Calculated properties

Formula, Symmetry, Case, Method, Remark, Result
Zr₂Zn₃Al₃, "Pmmm, #47", "Hf substitutional on Zr, 1 in 8", DFT-HSE06, -, density of states N(E) averaged over approximately EF ± 0.4 eV 0.241 states/eV per atom
211 MAX phase Ta₂AlC, -, "N substitutional on C, 1 in 8", DFT-r2SCAN, -, density of states N(E) averaged over approximately EF ± 0.4 eV 0.308 states/eV per atom
Pt₂Si, "I4/mmm, #139", "Sn substitutional on Pt, 1 in 16", rev-vdW-DF2, -, density of states N(E) averaged over approximately EF ± 0.4 eV 0.382 states/eV per atom
rock-salt ZrN, Fm-3m, -, TM, -, density of states N(E) averaged over approximately EF ± 0.4 eV 0.325 states/eV per atom
ZrPt₅Zn₄, "P4/mmm, #123", "neutral Zn monovacancy (site 1 of 2), 40-atom cell", DFT-PBEsol, -, density of states N(E) averaged over approximately EF ± 0.4 eV 0.371 states/eV per atom
Nb₄Mo₃Rh, "Pmmm, #47", "Hf substitutional on Nb (next to 4 Mo and 4 Rh), 1 in 16", DFT-PBEsol, -, density of states N(E) averaged over approximately EF ± 0.4 eV 0.663 states/eV per atom
HfIrCoIn, "F-43m, #216", "Fe substitutional on Co, 1 in 8", DFT-PBEsol, -, density of states N(E) averaged over approximately EF ± 0.4 eV 0.462 states/eV per atom; spin polarization near the Fermi level 29.18 %; net magnetic moment of the simulation cell (spin only) 7.104 μ_B; max. atomic spin moment ms 1.032 μ_B
Zr₄BN₂, "P2₁/m, #11", -, DFT-HSE06, -, density of states N(E) averaged over approximately EF ± 0.4 eV 0.301 states/eV per atom
PdNb2Te6, C2/m, -, DFT-r2SCAN, -, density of states N(E) averaged over approximately EF ± 0.4 eV 0.310 states/eV per atom
Co₅Ge₃, "P6₃/mcm, #193", -, DFT-PBEsol, -, density of states N(E) averaged over approximately EF ± 0.4 eV 0.981 states/eV per atom; spin polarization near the Fermi level -34.50 %; max. atomic spin moment ms 0.718 μ_B
BaSrCaLaTe4, P2/m, -, DFT-PBEsol, -, density of states N(E) averaged over approximately EF ± 0.4 eV 0.359 states/eV per atom; isotropic shear modulus μ (Hill approximation) 22.81 GPa; E_VRH 57.85 GPa; highest phonon frequency at q = 0 for the cell used in the calculation 179.8 cm^-1; mixing enthalpy with respect to P2/m Ba₂CaLaTe₄ and P2/m Sr₂CaLaTe₄ 4.756 meV atom⁻¹; Poisson's ratio (Voigt–Reuss–Hill average) 0.268
RuIr₃Si₂, "Pmc2₁, #26", "Ni substitutional on Si (10-fold site), 12.5% Ni", HISS, -, density of states N(E) averaged over approximately EF ± 0.4 eV 0.367 states/eV per atom
Zr₂PtPdAl₂, "P-6m2, #187", "neutral Pt monovacancy, 36-atom cell", DFT-PBEsol, -, density of states N(E) averaged over approximately EF ± 0.4 eV 0.587 states/eV per atom
RuCu₅, "C2/m, #12", "neutral Ru monovacancy, 30-atom cell", DFT-r2SCAN, -, density of states N(E) averaged over approximately EF ± 0.4 eV 0.555 states/eV per atom
TaSn₄Se₁₀, "P-3m1, #164", "Sb substitutional on Sn (site 2 of 2), 1 in 12", DFT (LDA), -, density of states N(E) averaged over approximately EF ± 0.4 eV 0.238 states/eV per atom
La₄P₃F, "Cmmm, #65", -, r2SCAN+rVV10, -, density of states N(E) averaged over approximately EF ± 0.4 eV 0.399 states/eV per atom
Ca3TlN, Pm-3m, -, DFT-PBEsol, -, density of states N(E) averaged over approximately EF ± 0.4 eV 0.688 states/eV per atom
orthorhombic LaTiO3, Pnma, "Cl substituting for O (4-fold site), 1 in 24", DFT-HSE06, -, density of states N(E) averaged over approximately EF ± 0.4 eV 0.338 states/eV per atom
LaSc₂O₄, "I4₁/amd, #141", -, DFT-HSE06, -, density of states N(E) averaged over approximately EF ± 0.4 eV 0.330 states/eV per atom
VSnO₂, "R-3m, #166", -, r2SCAN+rVV10, -, density of states N(E) averaged over approximately EF ± 0.4 eV 0.444 states/eV per atom; spin polarization near the Fermi level 74.07 %; max. atomic spin moment ms 1.657 μ_B
LaScAl₄, "F-43m, #216", "Zr substitutional on La, 12.5% Zr", DFT-PBEsol, "doubtful: the k-mesh, or the interpolation on it, may be too coarse", density of states N(E) averaged over approximately EF ± 0.4 eV 0.581 states/eV per atom
ScZrPd₆, "P4/mmm, #123", -, OFR2, doubtful, density of states N(E) averaged over approximately EF ± 0.4 eV 0.355 states/eV per atom
Ni₂Si, "P-62m, #189", "Al substitutional on Si (11-fold site), 1 in 9", DFT-r2SCAN, -, density of states N(E) averaged over approximately EF ± 0.4 eV 0.451 states/eV per atom
CaFeIrP2, I-4m2, -, DFT-HSE06, -, density of states N(E) averaged over approximately EF ± 0.4 eV 0.217 states/eV per atom
BaTi₄O₆, "P4/mmm, #123", "neutral Ti monovacancy (5-fold site), 33-atom cell", DFT-r2SCAN, -, density of states N(E) averaged over approximately EF ± 0.4 eV 0.356 states/eV per atom
Ba5Ag3, P63/mcm, -, DFT-PBEsol, -, density of states N(E) averaged over approximately EF ± 0.4 eV 0.961 states/eV per atom
HfZrPtTe₆, "P3m1, #156", "neutral Te monovacancy (site 4 of 6), 36-atom cell", rVV10, -, density of states N(E) averaged over approximately EF ± 0.4 eV 0.368 states/eV per atom
Sc₂BiTe, "R-3m, #166", "neutral Te monovacancy, 28-atom cell", MN15-L, -, density of states N(E) averaged over approximately EF ± 0.4 eV 0.524 states/eV per atom
Ba₂LuWO₆, "Fm-3m, #225", "Sr substitutional on Lu, 1 in 4", MS-B86bl, -, density of states N(E) averaged over approximately EF ± 0.4 eV 0.296 states/eV per atom
Y3Cu9Al2, C2/m, "neutral Al-on-Cu antisite (10-fold site), 28-atom cell", DFT (LDA), -, density of states N(E) averaged over approximately EF ± 0.4 eV 0.504 states/eV per atom
Ga8As3Sb5, Pm, "neutral Sb vacancy (site 1 of 5), 32-atom cell", DFT (LDA), doubtful: a label or description may not fit the structure that was computed, density of states N(E) averaged over approximately EF ± 0.4 eV 0.230 states/eV per atom
Mg₆ZnIn₂, "P-62m, #189", -, DFT-PBEsol, -, density of states N(E) averaged over approximately EF ± 0.4 eV 0.395 states/eV per atom